First-principles data

Formula  Symmetry  System  Theory  Result
MnPtNi2  Pmm2  -1% biaxial strain in the (001) plane  GGA-PBEsol  longest Mn–neighbour distance in the first coordination sphere 2.673 angstrom; strain perpendicular to the (001) plane 0.849 %
Mg1 Mn1 O1 S1  Cm, No. 8  uniaxial [100] strain of +2.4%  GGA-PBE  longest Mn–neighbour distance in the first coordination sphere 2.419 angstrom; ⟨ε⊥⟩ -0.549 %
Fe6 Mn1 Pt1  Cmmm, No. 65  under 4.5 GPa  GGA-PBE  longest Mn–neighbour distance in the first coordination sphere 2.478 angstrom; volume change -2.592 %
B4 Fe7 Mn1  Cmm2, No. 35  under biaxial strain of +1.2% in the (001) plane  GGA-PBEsol  longest Mn–neighbour distance in the first coordination sphere 2.668 angstrom; strain perpendicular to the (001) plane -0.690 %
Mn2PtGa  Pmmm  -  GGA-PBEsol  longest Mn–neighbour distance in the first coordination sphere 2.748 angstrom
Au1 Cu1 Mn2 Sb2  Cm, No. 8  uniaxial [001] strain of -0.5%  GGA-PBE  longest Mn–neighbour distance in the first coordination sphere 3.267 angstrom; ⟨ε⊥⟩ 0.195 %
Co1 Ge1 Mn1 Si1  P21, No. 4  under biaxial strain of +1% in the (001) plane  GGA-PBEsol  longest Mn–neighbour distance in the first coordination sphere 2.877 angstrom; strain perpendicular to the (001) plane -0.655 %
Fe4 Mn1 Ni11  Cm, No. 8  under biaxial strain of -1.2% in the (010) plane  GGA-PBE  longest Mn–neighbour distance in the first coordination sphere 2.559 angstrom; strain perpendicular to the (010) plane 1.415 %
Mn1 N2 Si1  Pna21, No. 33  under biaxial strain of +2.4% in the (001) plane  GGA-PBEsol  longest Mn–neighbour distance in the first coordination sphere 2.107 angstrom; strain perpendicular to the (001) plane -1.853 %
Co7 Mn1  Cmm2, No. 35  uniaxial [100] strain of +3%  GGA-PBE  longest Mn–neighbour distance in the first coordination sphere 2.565 angstrom; ⟨ε⊥⟩ -1.156 %
Cr1 Mn2 Ni3 P3  Amm2, No. 38  under biaxial strain of -2% in the (010) plane  GGA-PBEsol  longest Mn–neighbour distance in the first coordination sphere 2.650 angstrom; strain perpendicular to the (010) plane 2.545 %
Mn1 Ni1  Amm2, No. 38  under 5 GPa  GGA-PBEsol  longest Mn–neighbour distance in the first coordination sphere 2.480 angstrom; volume change -2.599 %
I2 Mn1  C2/m, No. 12  uniaxial [010] strain of +2.4%  rev-vdW-DF2  longest Mn–neighbour distance in the first coordination sphere 2.899 angstrom; ⟨ε⊥⟩ -0.632 %
Co1 Mn1 Pr1  Ima2, No. 46  -  GGA-PBE  longest Mn–neighbour distance in the first coordination sphere 2.587 angstrom
Fe1 Mn1 Ni2  Pmmm, No. 47  under biaxial strain of -1% in the (001) plane  GGA-PBEsol  longest Mn–neighbour distance in the first coordination sphere 2.496 angstrom; strain perpendicular to the (001) plane 0.633 %
Cd1 Mn1 Te2  Cmmm, No. 65  -  GGA-PBE  longest Mn–neighbour distance in the first coordination sphere 2.991 angstrom